| crystal | space group | case | theory | remark | result |
|---|---|---|---|---|---|
| cubic scandium trialuminide | Pm-3m | randomly distributed N interstitials, 2.9 for every 100 atomic sites of the perfect crystal | DFT-PBEsol | - | closest N···N contact 2.91 Å; closest N···Sc contact 2.11 Å; closest N···Al contact 2.00 Å; closest Sc···Sc contact 3.89 Å; closest Sc···Al contact 2.80 Å; closest Al···Al contact 2.83 Å |
| Al(C2H5)3Br/Al3Ta(110) (Al-terminated) | - | - | RPBE//rev-vdW-DF2 | the same calculation in rev-vdW-DF2 missed its lab check | formation energy relative to Al(s), HBr(g), CH4(g) and H2(g) 3.46 eV |
| Si(100)-(2×1) passivated with one H per dimer atom, in which 0.8 H/nm² have been swapped for I | - | reaction H(surface) + HI(g) → I(surface) + H2(g), simulation cell with a 1.18 nm² cross-section parallel to the surface | HSE06//r²SCAN+rVV10 | r2SCAN+rVV10 missed its lab check on metals | cumulative average reaction energy up to this coverage, starting from zero -0.73 eV |
| Rh interstitial in hydrogenated amorphous silicon carbonitride (a-SiCN:H, 39 at.% H) | - | charge +2, Fermi level at the gap centre, ⟨lowest-energy site⟩ averaged over the simulation cells | PBEsol on r²SCAN geometries | not checked against measurements; the glass is a bond-switching model; the glass settled further in some cells | dissolution energy relative to bulk Rh 4.30 eV; solution energy relative to a free rhodium atom -2.37 eV |
| (0001) face of low quartz (α-SiO2), terminated by geminal silanols at 9.7 per nm² | - | Ga atom (bonded to 3 C, and to O of the surface) of intact adsorbed GaMe3, adsorbed at an areal density of 0.70/nm² | r²SCAN on r²SCAN+rVV10 geometries | - | Bader effective charge of gallium in the ground state 1.31 e; net Bader charge of the core-ionized gallium atom, core-hole charge included 1.59 e; change in adsorbate Bader electron population from the ground state to the core-hole state (overestimates electron transfer) 0.11 |
| pristine W(110) | - | reaction Ta(NtBu)(NMe2)3 → Ta(NtBu)(NMe2)2* + NMe2* (Ta(NtBu)(NMe2)3 = (tert-butylimido)tris(dimethylamido)tantalum) at a full inhibitor layer of butanethiol (bound by BuSH → C4H9* + S* + ½ H2; 2.7 per nm²), less one molecule per cell,, cell footprint 1.48 nm² | rev-vdW-DF2//r²SCAN+rVV10 | not checked against measurements; a higher saddle may lie on the way; the inhibitors move aside, over an unknown barrier | ETS − E(separated reactants) -0.64 eV; ΔE‡ (from the adsorbed state) 0.13 eV; ΔE‡ shift of the TS level by the inhibitor (inhibited − uninhibited, best site on each) 3.08 eV |
| amorphous InGaZnO_x (In/Ga/Zn molar ratio 1/1/4) | - | O atom (bonded to 1 In and 3 Zn; 3.39 Å from the defect) at an O vacancy holding one H (charge -1; as H on metal; the missing O was bonded to 1 Ga and 2 Zn; nearest metals Zn at 1.6 Å, Zn at 1.7 Å, Zn at 2.1 Å, Zn at 2.2 Å and Zn at 3.3 Å) | DFT-r2SCAN | such values missed their lab check; a learned potential made the glass; it may ionize in a larger cell; metals trap two of the electrons, and in HSE06 such forms are almost never as stable as charge +1; includes a lasting rearrangement of the glass | NQCC C_Q for ¹⁷O -3.17 MHz; EFG asymmetry parameter η 0.77 |
| the gas-phase reaction WCl5(CO) → WCl5 + CO | - | - | a collision-limit estimate on PBE0-D3(BJ) | not checked against measurements; spin-orbit coupling is treated only roughly; at the collision or kT/h limit | log10(k∞,max/s⁻¹) at 400 °C 13.1 |
| a-HfO2 slab with 6.7 surface OH per nm² | - | reaction C3H9OSi* + H2O → C3H10OSi + OH* at a full inhibitor layer of (dimethylamino)trimethylsilane (bound by SiMe3(NMe2) + H* → SiC3H9* + C2H7N; 2.5 per nm²), at a gas pressure of 10 Pa, in a 1.19 nm² simulation cell | transition-state theory on r²SCAN+rVV10 | this method missed its lab check on layers' densities and losses; one patch of a glass that a learned potential made | Arrhenius activation energy of the reaction from the adsorbed state at 250 °C 0.97 eV; log10 of the prefactor of the reaction from the adsorbed state in s⁻¹ at 250 °C 12.4; lg(k/s⁻¹) for the reaction starting from the adsorbed state, 250 °C 3.1; log10 of the back-reaction rate constant in s⁻¹ at 250 °C 9.4; −kB d ln k_des/d(1/T) of the gaseous product at 250 °C 0.56 eV; log10 A (s⁻¹) for desorption of the gaseous product at 250 °C 17.2 |
| the aqueous reaction H2O2 + SiH2(OH)(GeH3) → H2O + SiH2(OH)(OGeH3) | - | undissociated molecules at 1 mol/L in pure water, no explicit solvent | PBE0-D3(BJ)/SMD//B3LYP-D4 | checked against only a few measurements | ΔrG(25 °C) -439.8 kJ/mol |
| amorphous InGaZnO4 surface with OH at an areal density of 6.9 nm⁻² | - | surface Ga atom (bonded to 4 O; 1.7 Å below the adsorbate-free surface's top heavy atom; one of 2 alike) beside the adsorbed product of the step O-H* + O-Mg(C5H5)* → (O)2Mg* + CpH (earlier: MgCp2 binds at O-H and loses Cp as CpH), adsorbed at an areal density of 0.86/nm² | HSE06 ΔSCF on r²SCAN+rVV10 geometries | its lab check passed, but had no case like this; one small patch, and a learned potential made the glass; the surface is metastable, as it has a lower form; the product may have lower forms | Ga 2p3/2 binding energy shift relative to the substrate peak -0.15 eV |
| Fe adatom on free-standing single-layer hexagonal BN with a four-atom vacancy (one N plus its three nearest neighbours) whose 6 rim atoms are singly H-terminated | - | - | r²SCAN+rVV10 | not checked against measurements | penetration barrier through the sheet from the landing site 0.74 eV |
| amorphous InGaZnO_x (In/Ga/Zn molar ratio 1/3/6) | - | O atom (neighbours Ga at 1.88 Å (which has 4 O), Zn at 1.98 Å (4 O), Zn at 2.10 Å (4 O), In at 2.25 Å (5 O)), quenched structure 2, no defects, broadening of 1 eV, energy axis shifted so the ZnO peak matches experiment | r²SCAN with half a core hole | not checked against measurements; a learned potential made the glass | O K-edge σ_abs at peak 1 of 3 1.01 Mb; cross section at the 2nd of 3 maxima in the O K-edge NEXAFS 1.35 Mb; O K-edge XANES peak cross-section (peak 3 of 3) 0.63 Mb |
| gaseous SiI3CH2CHCH2 | - | - | PBE0-D3(BJ) | - | dipole moment μ 1.49 D; HOMO eigenvalue -7.47 eV; calculated ΔE_HOMO-LUMO 5.58 eV; vibrational energy at 0 K 194.5 kJ/mol; standard molar entropy at 298 K 459 J/(mol K) |
| an extra Cu atom in fluorosilicate glass (SiOF) with 7% F | - | charge +2, mean over cells' lowest sites | DFT-r2SCAN | this method missed its lab check; the glass is a bond-switching model | shortest interatomic distance from Cu 1.97 Å |
| beta-trisilicon tetranitride | - | (P_{Si}–O_{N}) defect complex, net charge -2, on the nitrogen lattice site with 3 N–Si bonds of 1.73 Å | DFT-r2SCAN | such values missed their lab check | initial-state N 1s core-level binding energy shift relative to the pristine crystal for an atom 1.7 Å from the defect center -1.43 eV; initial-state N 1s core-level binding energy shift relative to the pristine crystal for an atom 1.8 Å from the defect center -1.07 eV; initial-state N 1s core-level binding energy shift relative to the pristine crystal for an atom 2.2 Å from the defect center -3.29 eV; initial-state ΔEB(N 1s), defective minus perfect crystal, for a single atom 3.2 Å from the defect centre (lower signed value of 2 site types there) -1.22 eV; initial-state N 1s core-level shift (CLS, binding-energy scale) from pristine bulk for one atom in the shell 3.2 Å from the defect center, higher in value of the shell's 2 site classes -0.81 eV; initial-state N 1s core-level binding energy shift relative to the pristine crystal for an atom 3.3 Å from the defect center -0.81 eV |